DFT results

MnFeAlB$_{2}$ [C2/m] by MVS -> magnetization M 0.7 μB/atom
CoIn$_{2}$ [Fddd], (100) surface, 5.2 Å thick layer by DFT-PBEsol -> magnetization M 0.3 μB/atom
MnAgIn2S4 [I-42m] by v2-sregTM -> magnetization M 0.5 μB/atom
LaCo$_{2}$SiP [I4mm] by DFT-PBEsol -> magnetization M 0.2 μB/atom